First-principles data

crystal & space group & system & method & remark & result \\
\hline
La$_8$P$_3$NS$_3$ & R$\bar{3}$m & +1% biaxial strain in the (10-10) plane & PBEsol & - & density of electronic states g(E) within roughly 0.4 eV on either side of the Fermi level 0.606 states/eV per atom; strain energy 1.905 meV/atom; average in-plane normal stress (+ tensile, − compressive) 1.158 GPa \\
Ti$_6$MoAl$_5$ & Cmmm & - & EAM (force field) & - & V/N 18 Å^3/atom \\
GeSiC & Ima2 & at 1.5 GPa & r2SCAN & - & maximum distance from Ge to its first-shell neighbors 2.148 Å; ΔV/V$_0$ -1.423 % \\
BeZn$_5$Te$_6$ & P3m1 & - & rVV10 & doubtful: it includes the strain energy of another functional's geometry & enthalpy of formation -0.4 eV atom⁻¹ \\